crystal & space group & functional & result \\
\hline
Au$_4$Mg$_7$Sr$_3$ & C2/m, no. 12 & r2SCAN meta-GGA & Bader volume averaged over Sr sites 20.5 Å³; Bader volume averaged over Mg sites 12.0 Å³; Bader volume averaged over Au sites 49.4 Å³ \\
Na$_2$CsGe$_{17}$ & Fd$\bar{3}$m, no. 227 & r2SCAN meta-GGA & Bader volume averaged over Cs sites 39.6 Å³; Bader volume averaged over Na sites 10.7 Å³; Bader volume averaged over Ge sites 24.1 Å³ \\
Mg$_4$NiO$_6$H$_2$ & P$\bar{3}$m1, no. 164 & r2SCAN+U+rVV10 & Bader volume averaged over Mg sites 4.4 Å³; Bader volume averaged over Ni sites 8.6 Å³; Bader volume averaged over O sites 13.7 Å³; Bader volume averaged over H sites 2.2 Å³ \\
TiO$_2$ (titanium dioxide) & Pbcn, no. 60 & r2SCAN meta-GGA & Bader volume averaged over Ti sites 6.9 Å³; Bader volume averaged over O sites 12.1 Å³ \\
Ga$_2$Co$_3$Dy & P6/mmm, no. 191 & r2SCAN meta-GGA & Bader volume averaged over Dy sites 16.0 Å³; Bader volume averaged over Co sites 14.0 Å³; Bader volume averaged over Ga sites 15.1 Å³ \\
TlEr2Cu3S5 & Cmcm & r2SCAN meta-GGA & Bader volume averaged over Tl sites 28.0 Å³; Bader volume averaged over Er sites 14.2 Å³; Bader volume averaged over Cu sites 13.5 Å³; Bader volume averaged over S sites 24.3 Å³ \\
Ir$_3$La$_6$Sb & P2$_1$/m, no. 11 & r2SCAN meta-GGA & Bader volume averaged over La sites 25.8 Å³; Bader volume averaged over Ir sites 35.7 Å³; Bader volume averaged over Sb sites 44.1 Å³ \\
Zn$_6$Rh$_3$Ni & P2$_1$/m, no. 11 & r2SCAN meta-GGA & Bader volume averaged over Ni sites 12.6 Å³; Bader volume averaged over Rh sites 16.5 Å³; Bader volume averaged over Zn sites 11.4 Å³ \\
CePtGa & Pnma & r2SCAN meta-GGA & Bader volume averaged over Ce sites 20.1 Å³; Bader volume averaged over Pt sites 25.9 Å³; Bader volume averaged over Ga sites 16.3 Å³ \\
Cu$_2$Pd$_9$Mo & P4/mmm, no. 123 & r2SCAN meta-GGA & Bader volume averaged over Mo sites 13.1 Å³; Bader volume averaged over Pd sites 15.2 Å³; Bader volume averaged over Cu sites 11.5 Å³ \\
Zn$_2$Au$_8$Si & Cm, no. 8 & r2SCAN meta-GGA & Bader volume averaged over Au sites 19.7 Å³; Bader volume averaged over Zn sites 12.1 Å³; Bader volume averaged over Si sites 10.2 Å³ \\
Cu$_2$AgPS$_4$ & Pmn2$_1$, no. 31 & r2SCAN meta-GGA & Bader volume averaged over Ag sites 20.5 Å³; Bader volume averaged over Cu sites 13.6 Å³; Bader volume averaged over P sites 11.3 Å³; Bader volume averaged over S sites 22.2 Å³ \\
W$_2$MgO$_6$ & Pmn2$_1$, no. 31 & r2SCAN+U & Bader volume averaged over Mg sites 4.8 Å³; Bader volume averaged over W sites 9.8 Å³; Bader volume averaged over O sites 13.3 Å³ \\
orthorhombic dimanganese boride & - & r2SCAN meta-GGA & Bader volume averaged over Mn sites 9.6 Å³; Bader volume averaged over B sites 8.2 Å³ \\
La3SbN2 & Pmmn & r2SCAN meta-GGA & Bader volume averaged over La sites 22.3 Å³; Bader volume averaged over Sb sites 46.6 Å³; Bader volume averaged over N sites 17.1 Å³ \\
Ga$_3$CuCo$_2$ & P4/mmm, no. 123 & r2SCAN meta-GGA & Bader volume averaged over Co sites 12.0 Å³; Bader volume averaged over Cu sites 12.6 Å³; Bader volume averaged over Ga sites 12.1 Å³ \\
Bi$_2$PtSc$_6$ & P$\bar{6}$2m, no. 189 & r2SCAN meta-GGA & Bader volume averaged over Sc sites 14.2 Å³; Bader volume averaged over Pt sites 41.2 Å³; Bader volume averaged over Bi sites 42.5 Å³ \\
CoNb$_4$P & P4/mcc, no. 124 & r2SCAN meta-GGA & Bader volume averaged over Nb sites 15.7 Å³; Bader volume averaged over Co sites 14.3 Å³; Bader volume averaged over P sites 16.4 Å³ \\
C$_{14}$H$_{14}$N$_4$O$_3$S & P2$_1$, no. 4 & r2SCAN+rVV10 & Bader volume averaged over C sites 8.9 Å³; Bader volume averaged over H sites 5.1 Å³; Bader volume averaged over O sites 17.3 Å³; Bader volume averaged over N sites 13.6 Å³; Bader volume averaged over S sites 31.5 Å³ \\
Nb$_2$InC (niobium indium carbide) & R$\bar{3}$m, no. 166 & r2SCAN meta-GGA & Bader volume averaged over Nb sites 14.4 Å³; Bader volume averaged over In sites 23.6 Å³; Bader volume averaged over C sites 11.3 Å³ \\
AgAcPbS$_3$ & P2$_1$/m, no. 11 & r2SCAN+rVV10 & Bader volume averaged over Ag sites 18.9 Å³; Bader volume averaged over Pb sites 23.9 Å³; Bader volume averaged over Ac sites 24.5 Å³; Bader volume averaged over S sites 29.2 Å³ \\
LiFeVP$_2$O$_8$F$_2$ & P1, no. 1 & r2SCAN+U & Bader volume averaged over Li sites 3.1 Å³; Bader volume averaged over Fe sites 7.4 Å³; Bader volume averaged over V sites 6.7 Å³; Bader volume averaged over P sites 2.8 Å³; Bader volume averaged over O sites 15.2 Å³; Bader volume averaged over F sites 13.2 Å³ \\
Rh2SnSi & Pmmn & r2SCAN meta-GGA & Bader volume averaged over Rh sites 18.2 Å³; Bader volume averaged over Sn sites 19.0 Å³; Bader volume averaged over Si sites 10.4 Å³ \\
Ru$_2$CaSi$_2$ & Fddd, no. 70 & r2SCAN meta-GGA & Bader volume averaged over Ca sites 14.1 Å³; Bader volume averaged over Ru sites 23.6 Å³; Bader volume averaged over Si sites 15.2 Å³ \\